Formula & Space group & Theory & Result \\
\hline
Ba2PtAuZn6 & Fm-3m & r²SCAN & Ba-site V_zz 0.00 ×10²¹ V/m²; Pt-site V_zz 0.00 ×10²¹ V/m²; Au-site V_zz 0.00 ×10²¹ V/m²; Zn-site V_zz -13.9 ×10²¹ V/m²; zinc electric field gradient (EFG) asymmetry parameter 0.00; modulus of the zinc nuclear quadrupole coupling e²Qq/h 41.0 MHz \\
Y3Ni8Ag & R3m & r²SCAN & Ag-site V_zz -0.27 ×10²¹ V/m²; silver electric field gradient (EFG) asymmetry parameter 0.00 \\
In4Se3S2 & C2/m & r2SCAN+rVV10 & S-site V_zz -3.40 ×10²¹ V/m²; sulfur electric field gradient (EFG) asymmetry parameter 0.92; modulus of the sulfur nuclear quadrupole coupling e²Qq/h 5.71 MHz; highest S NQR frequency 3.23 MHz \\
Y2IrSe & R-3m & r²SCAN & Y-site V_zz -2.78 ×10²¹ V/m²; yttrium electric field gradient (EFG) asymmetry parameter 0.00; Se-site V_zz 3.79 ×10²¹ V/m²; selenium electric field gradient (EFG) asymmetry parameter 0.00 \\
SrSnB12 & Fm-3m & r²SCAN & Sr-site V_zz 0.00 ×10²¹ V/m²; Sn-site V_zz 0.00 ×10²¹ V/m²; B-site V_zz -1.22 ×10²¹ V/m²; boron electric field gradient (EFG) asymmetry parameter 0.07; modulus of the boron nuclear quadrupole coupling e²Qq/h 1.19 MHz; highest B NQR frequency 0.597 MHz \\
C15H13MnN2O4 & P-1 & r2SCAN+rVV10 & Mn-site V_zz -5.69 ×10²¹ V/m²; manganese electric field gradient (EFG) asymmetry parameter 0.69; modulus of the manganese nuclear quadrupole coupling e²Qq/h 45.4 MHz; highest Mn NQR frequency 12.6 MHz \\
CsLiGd2O4 & Cmcm & r²SCAN & Cs-site V_zz 9.52 ×10²¹ V/m²; cesium electric field gradient (EFG) asymmetry parameter 0.57; modulus of the cesium nuclear quadrupole coupling e²Qq/h 0.790 MHz; highest Cs NQR frequency 0.163 MHz; Li-site V_zz 0.20 ×10²¹ V/m²; lithium electric field gradient (EFG) asymmetry parameter 0.34 \\
KAgHg2Cl6 & C2/c & r2SCAN+rVV10 & K-site V_zz 0.63 ×10²¹ V/m²; potassium electric field gradient (EFG) asymmetry parameter 0.06; modulus of the potassium nuclear quadrupole coupling e²Qq/h 0.920 MHz; highest K NQR frequency 0.460 MHz; Ag-site V_zz 8.13 ×10²¹ V/m²; silver electric field gradient (EFG) asymmetry parameter 0.45 \\
Ba3BiRu2O9 & P-3m1 & r²SCAN & Bi-site V_zz -1.28 ×10²¹ V/m²; bismuth electric field gradient (EFG) asymmetry parameter 0.00; modulus of the bismuth nuclear quadrupole coupling e²Qq/h 13.0 MHz; highest Bi NQR frequency 2.17 MHz \\
C4H6CaN6O8P2 & P21/c & r2SCAN+rVV10 & Ca-site V_zz -1.99 ×10²¹ V/m²; calcium electric field gradient (EFG) asymmetry parameter 0.94; modulus of the calcium nuclear quadrupole coupling e²Qq/h 1.96 MHz; highest Ca NQR frequency 0.380 MHz; P-site V_zz -5.58 ×10²¹ V/m²; phosphorus electric field gradient (EFG) asymmetry parameter 0.75 \\
CaCr2Al20 & Fd-3m & r²SCAN & Ca-site V_zz 0.00 ×10²¹ V/m²; Cr-site V_zz -1.90 ×10²¹ V/m²; chromium electric field gradient (EFG) asymmetry parameter 0.00; modulus of the chromium nuclear quadrupole coupling e²Qq/h 6.88 MHz; highest Cr NQR frequency 3.44 MHz \\
AgV2(PO4)3 & R-3c & r2SCAN+U & P-site V_zz 0.90 ×10²¹ V/m²; phosphorus electric field gradient (EFG) asymmetry parameter 0.25 \\
LiRhP & P4/nmm & r²SCAN & P-site V_zz -4.20 ×10²¹ V/m²; phosphorus electric field gradient (EFG) asymmetry parameter 0.00 \\
La8CoIn2 & C2/m & r²SCAN & Co-site V_zz 9.88 ×10²¹ V/m²; cobalt electric field gradient (EFG) asymmetry parameter 0.36; modulus of the cobalt nuclear quadrupole coupling e²Qq/h 100 MHz; highest Co NQR frequency 21.2 MHz; In-site V_zz 5.33 ×10²¹ V/m²; indium electric field gradient (EFG) asymmetry parameter 0.90 \\
RbAuSe2S & C2/c & r2SCAN+rVV10 & Rb-site V_zz 2.74 ×10²¹ V/m²; rubidium electric field gradient (EFG) asymmetry parameter 0.58; modulus of the rubidium nuclear quadrupole coupling e²Qq/h 8.83 MHz; highest Rb NQR frequency 4.66 MHz; Se-site V_zz 52.5 ×10²¹ V/m²; selenium electric field gradient (EFG) asymmetry parameter 0.68 \\
Y2NiCoO6 & R-3 & r2SCAN+U & Co-site V_zz 12.9 ×10²¹ V/m²; cobalt electric field gradient (EFG) asymmetry parameter 0.00; modulus of the cobalt nuclear quadrupole coupling e²Qq/h 131 MHz; highest Co NQR frequency 28.1 MHz; O-site V_zz 9.13 ×10²¹ V/m²; oxygen electric field gradient (EFG) asymmetry parameter 0.27 \\